Calculated properties

monoclinic Hf₂Se₇Ta₂Te in Pm, neutral Taᵢ, 24-atom supercell
functional: r2SCAN-L
electronic density of states near the Fermi level (within about 0.4 eV): 0.362 states/eV per atom

monoclinic AuIn₄IrSr₂ in Pm
functional: PBEsol
electronic density of states near the Fermi level (within about 0.4 eV): 0.472 states/eV per atom

CaZn2Al2 in I4/mmm, neutral Ca vacancy, 25-atom cell
functional: HSE06
electronic density of states near the Fermi level (within about 0.4 eV): 0.326 states/eV per atom

rhombohedral Al₄NiRh₂ in R-3m, neutral Vac_Ni, 28-atom supercell
functional: HSE03
electronic density of states near the Fermi level (within about 0.4 eV): 0.261 states/eV per atom

hexagonal Cu₅Zr in P6/mmm, neutral Vac_Cu (8-fold site), 36-atom supercell
functional: PBEsol
electronic density of states near the Fermi level (within about 0.4 eV): 0.653 states/eV per atom

trigonal Fe₇Ni₂ in P-3m1, Al_Ni, site fraction 1/8
functional: r2SCAN
electronic density of states near the Fermi level (within about 0.4 eV): 0.678 states/eV per atom
spin polarization P close to the Fermi level: -58.85 %
total magnetic moment per cell: 81.39 Bohr magnetons
maximum local spin moment: 2.919 Bohr magnetons

Zr2ZnSi in C2, Nb substituting for Zr (next to 3 Si and 4 Zn), 1 in 14
functional: HSE06
electronic density of states near the Fermi level (within about 0.4 eV): 0.464 states/eV per atom

trigonal Ba₃LaO₉Ta₂ in P-3m1, Nb_Ta, site fraction 1/6
functional: HSE06
electronic density of states near the Fermi level (within about 0.4 eV): 0.162 states/eV per atom

Ti4PdS8 in C2/m, P substituting for S (site 1 of 3), 1 in 16
functional: HSE06
electronic density of states near the Fermi level (within about 0.4 eV): 0.199 states/eV per atom

γ-AlTi in P4/mmm
functional: HSE12
electronic density of states near the Fermi level (within about 0.4 eV): 0.499 states/eV per atom

Sc3Ir2Sn in P4/mmm
functional: optPBE-vdW
electronic density of states near the Fermi level (within about 0.4 eV): 0.502 states/eV per atom

Hf2Ta2V3C7 in R-3m
functional: BLYP
electronic density of states near the Fermi level (within about 0.4 eV): 0.438 states/eV per atom

Y4Cu2ZnGa in R-3m, neutral Ga-on-Y antisite (next to 4 Cu, 1 Ga and 3 Zn), 32-atom cell
functional: LDA
electronic density of states near the Fermi level (within about 0.4 eV): 0.821 states/eV per atom

hexagonal C₂InSnTi₄ in P-6m2
functional: PBEsol
electronic density of states near the Fermi level (within about 0.4 eV): 0.419 states/eV per atom

monoclinic Al₂GaHf₃PdRh₂ in Cm, Mn_Rh, site fraction 1/6
functional: r2SCAN
electronic density of states near the Fermi level (within about 0.4 eV): 0.468 states/eV per atom

UNi2P2 in I4/mmm, neutral P-on-Ni antisite, 25-atom cell
functional: LDA
electronic density of states near the Fermi level (within about 0.4 eV): 1.265 states/eV per atom
spin polarization P close to the Fermi level: 27.99 %
total magnetic moment per cell: 5.307 Bohr magnetons
maximum local spin moment: 0.955 Bohr magnetons

tetragonal BiIn in P4/nmm, Li_In, site fraction 1/16
functional: PBEsol
electronic density of states near the Fermi level (within about 0.4 eV): 0.388 states/eV per atom

tetragonal N₄OTi₈ in P-4m2, Cl_N (site 2 of 3), site fraction 1/8
functional: LDA
electronic density of states near the Fermi level (within about 0.4 eV): 0.650 states/eV per atom

tetragonal Se₄Ti₅ in I4/m, P_Se, site fraction 1/12
functional: LDA
electronic density of states near the Fermi level (within about 0.4 eV): 0.826 states/eV per atom

tetragonal NbRh₅Si in P4/mmm, neutral Vac_Si, 28-atom supercell
functional: HSE06
electronic density of states near the Fermi level (within about 0.4 eV): 0.580 states/eV per atom

CaAgCu4 in F-43m, neutral Cu-on-Ag antisite, 24-atom cell
functional: HSE03
electronic density of states near the Fermi level (within about 0.4 eV): 0.337 states/eV per atom

gamma-CMo, Rh_Mo, site fraction 1/18
functional: r2SCAN+SOC
electronic density of states near the Fermi level (within about 0.4 eV): 0.232 states/eV per atom

rhombohedral HfNi₈Y₃ in R3m, neutral Vac_Y (next to 12 Ni and 4 Y), 36-atom supercell
functional: BEEF-vdW
electronic density of states near the Fermi level (within about 0.4 eV): 0.785 states/eV per atom

monoclinic Hf₃NbO₁₀Ti₂ in Cm, neutral Vac_Hf (site 1 of 3), 48-atom supercell
functional: PBEsol
electronic density of states near the Fermi level (within about 0.4 eV): 0.353 states/eV per atom
spin polarization P close to the Fermi level: 48.53 %
total magnetic moment per cell: 4.937 Bohr magnetons
maximum local spin moment: 0.574 Bohr magnetons